First-principles data

Q: What does MACE-MPA-0 (machine-learned potential) give for rhombohedral Ge$_{5}$SSe$_{3}$Te (R3m) (at 1.5 GPa) (remark: doubtful: this method may have relaxed the cell to another structure than the given one; without LO-TO splitting)?
A: The highest phonon wavenumber at q = 0 (without LO–TO splitting) is 204 cm-1.

Q: What does HSE give for monoclinic Ba$_{2}$LaBiO$_{6}$ (C2/m) (-3% uniaxial strain along [010]) (remark: without LO-TO splitting)?
A: The highest phonon wavenumber at q = 0 (without LO–TO splitting) is 679 cm-1.

Q: What does HSE give for Ac2O3 (P-3m1) (remark: without LO-TO splitting)?
A: The highest phonon wavenumber at q = 0 (without LO–TO splitting) is 427 cm-1.

Q: What does r²SCAN give for hexagonal tungsten monocarbide (P-6m2) (+1.5% biaxial strain in the (11-20) plane) (remark: without LO-TO splitting)?
A: The highest phonon wavenumber at q = 0 (without LO–TO splitting) is 602 cm-1.

Task: estimate the GGA-PBEsol result for rhombohedral Cd$_{3}$Zn$_{2}$SSe$_{4}$ (R3m) (remark: without LO-TO splitting).
Answer: highest phonon wavenumber at q = 0 (without LO–TO splitting) 286 cm-1

Q: What does MACE-MPA-0+D3(BJ) (machine-learned potential) give for trigonal BaCoAsO$_{6}$ (P312) (on the lattice of BaRhAsO6) (remark: without LO-TO splitting)?
A: The highest phonon wavenumber at q = 0 (without LO–TO splitting) is 556 cm-1.

Task: estimate the rVV10 result for trigonal Hf$_{2}$VS$_{3}$Te$_{3}$ (P3m1) (on the lattice of Hf2NbS3Te3) (remark: without LO-TO splitting).
Answer: highest phonon wavenumber at q = 0 (without LO–TO splitting) 302 cm-1

Task: estimate the r²SCAN result for monoclinic In$_{4}$AsPSb$_{2}$ (Cm) (remark: without LO-TO splitting).
Answer: highest phonon wavenumber at q = 0 (without LO–TO splitting) 301 cm-1

Q: What does HSE12+SOC give for B2 AuMg (Pm-3m) (+0.75% biaxial strain in the (001) plane) (remark: doubtful: the k-mesh, or the interpolation on it, may be too coarse; without LO-TO splitting)?
A: The highest phonon wavenumber at q = 0 (without LO–TO splitting) is 200 cm-1.

Task: estimate the PET-OMat-S (machine-learned potential) result for rhombohedral ZnHfN$_{2}$ (R-3m) (remark: without LO-TO splitting).
Answer: highest phonon wavenumber at q = 0 (without LO–TO splitting) 787 cm-1

Q: What does r²SCAN give for In2Al2PSb3 (R3m) (-3% biaxial strain in the (0001) plane, other dimensions held) (remark: without LO-TO splitting)?
A: The highest phonon wavenumber at q = 0 (without LO–TO splitting) is 429 cm-1.

Q: What does HSE give for orthorhombic TiTa$_{2}$C$_{2}$ (Immm) (remark: without LO-TO splitting)?
A: The highest phonon wavenumber at q = 0 (without LO–TO splitting) is 677 cm-1.

Task: estimate the GGA-PBEsol result for tetragonal CsKAl$_{2}$Pb$_{2}$ (P4mm) (on the lattice of CsKIn2Pb2) (remark: without LO-TO splitting).
Answer: highest phonon wavenumber at q = 0 (without LO–TO splitting) 225 cm-1

Q: What does PET-OMat-S (machine-learned potential) give for Ga4AsSb3 (Pmm2) (on the lattice of In4AsSb3) (remark: without LO-TO splitting)?
A: The highest phonon wavenumber at q = 0 (without LO–TO splitting) is 173 cm-1.

Q: What does r²SCAN give for monoclinic Cs$_{2}$HOCl (P2$_{1}$/m) (on the lattice of Rb2HOCl) (remark: without LO-TO splitting)?
A: The highest phonon wavenumber at q = 0 (without LO–TO splitting) is 3774 cm-1.

Q: What does r²SCAN give for tetragonal strontium orthogermanate (I4/mmm) (remark: without LO-TO splitting)?
A: The highest phonon wavenumber at q = 0 (without LO–TO splitting) is 618 cm-1.